Computed values

With SevenNet-l3i5 (machine-learned potential), we obtain for neutral antisite Mg on the Si sublattice in chalcopyrite magnesium silicon arsenide (32-atom cell, from the pure elements) a formation energy of -0.29 eV.
Calculations on a neutral Sb-on-Pd antisite in PdSb2 in Pa-3 (24-atom cell, Pd-rich) with optB88-vdW (remark: doubtful: it includes the strain energy of another functional's geometry) yield a formation energy of 3.02 eV.